Computed values

Within PBE+D3(BJ), a (110)-oriented surface of LiCd intermetallic (space group Fd-3m) (9.2 Å thick film) is found to have a WF of 3.90 eV. Experimentally, Cd (hexagonal close-packed, P63/mmc) has a work function of 4.07 eV (photoelectric). Within PBE, a (0001)-oriented surface of hcp cadmium metal (space group P63/mmc) (15.9 Å thick film) (remark: doubtful: the k-mesh, or the interpolation on it, may be too coarse) is found to have a WF of 3.81 eV. When NiSi2 (Fm-3m) is measured, the work function is 5.03 eV. A (111)-oriented surface of fluorite-type nickel disilicide (18.7 Å thick film) was studied in RPBE, where its WF equals 4.37 eV. A (100)-oriented surface of B19 TiPd (space group Pmma) (11.5 Å thick film) was studied in optB86b-vdW, where its WF equals 4.34 eV. A 2D form of HfSTe (space group P3m1) (layer count 5) was studied in r2SCAN+rVV10+SOC (remark: doubtful), where its WF equals 4.85 eV. As measured, CuO (C2/c) has a work function of 5.34 eV (photoemission). Within PBE+D3(BJ), the (101) surface of CuO (space group P42/mmc) (5.0 Å film) is found to have a WF of 5.49 eV. Within PBEsol, a (10-10)-oriented surface of NiFe intermetallic (space group R-3m) (4.3 Å thick film) is found to have a WF of 4.73 eV. When Pd (fcc, Fm-3m) is measured, the work function is 5.12 eV. Within r²SCAN, the (10-10) surface of hcp Pd (space group P63/mmc) (14.1 Å film) is found to have a WF of 5.20 eV. Within PBE, a (010)-oriented surface of orthorhombic copper germanium selenide (space group Imm2) (11.9 Å thick film) is found to have a WF of 4.77 eV. Within PBE, a (110)-oriented surface of CoFe intermetallic (space group Pm-3m) (5.9 Å thick film) is found to have a WF of 3.91 eV. Within PBEsol, a film, in (100) orientation, of niobium subcarbide (approximately 11 Å thick, with Ta on the outermost Nb sites) is found to have a WF of 3.75 eV. Within PBE, a (0001)-oriented surface of Pd3Zn intermetallic (space group P63/mmc) (4.5 Å thick film) is found to have a WF of 4.92 eV. Within PBE+D3(BJ), a film, in (100) orientation, of SnGeO4 (~10 Å slab cut parallel to {110} of the tetragonal parent structure, with Te occupying the outermost O sites) is found to have a WF of 4.40 eV. Within PBEsol, a (110)-oriented surface of B2 iron rhodium (12.8 Å thick film) is found to have a WF of 4.88 eV. Within LDA, a (10-10)-oriented surface of HfZr2N3 (hafnium zirconium nitride) (space group P-3m1) (11.2 Å thick film) is found to have a WF of 4.05 eV. Within PBE, a (100)-oriented surface of CuSeS (space group Pca21) (12.0 Å thick film) is found to have a WF of 5.11 eV.